- hexagonal GST124 (R-3m): r2SCAN+rVV10 formation energy -0.10 eV per atom [experiment: formation enthalpy = -79.14 kJ/mol, or -0.1172 eV/atom (layered tetradymite-like, 298 K, silver-saturated, extrapolated from 455-505 K, EMF of galvanic cells)]
- K2SnBr6 (Pnnm): HSE06 theoretical band gap 2.97 eV
- WCs2F6 (P-3m1): r2SCAN+U density 5.43 g/cm³, energy above competing phases -58 meV/atom
- RhPd2Te2 (Ibam), nonmagnetic calculation: r2SCAN density 9.73 g/cm³, cohesive energy 4.02 eV/atom, states at Fermi level 0.33 per eV per atom
- NiMnF6 (Fm-3m): r2SCAN+U largest atomic moment 2.58 μB, magnetisation 0.54 T, lead of parallel spins over the best other order 30.9 meV per magnetic atom [experiment: NiMnF6 (LiSbF6 type, R-3): saturation moment per atom = 0.569 μB (4.2 K, magnetization vs 1/H)]
- barium monoferrite (Pc): r2SCAN+U density 4.22 g/cm³, energy above competing phases 78 meV/atom [experiment: BaFe2O4 (hexagonal, P63/mmc): density = 4.78 g/cm³ (298 K, X-ray)]
- cubic Laves phase Co2Lu: PBE largest atomic moment 1.18 μB, magnetisation 0.51 T, size of the spin polarisation at Fermi level 65 %, lead of parallel spins over the best other order 30 meV per magnetic atom
- Mg5Te3O12 (P1): r2SCAN+rVV10 density 4.47 g/cm³, energy above competing phases 45 meV/atom, cohesive energy 4.67 eV/atom
- MnHfO3 (R-3): r2SCAN formation energy -2.99 eV per atom
- ScOF (Pbcm): HSE06 formation energy -3.94 eV per atom
- Bi2ZnCa2 (Pmc21): r2SCAN+rVV10 volume 28.8 Å³ per atom
- Ta5OsB4 (P4/m): PBE bulk modulus 283 GPa
- Sr2BaBN3 (P4mm): r2SCAN+rVV10 density 4.70 g/cm³, energy above competing phases 5 meV/atom, cohesive energy 4.95 eV/atom
- TiNbRu2 (Fm-3m): PBE volume 15.3 Å³ per atom
- Mn3O2(PO4)2 (P-1): r2SCAN+U theoretical band gap 0.86 eV
- scheelite-type yttrium phosphate: HSE06 theoretical band gap 7.31 eV [experiment: YPO4 (I41/amd): band gap = 8.1 eV]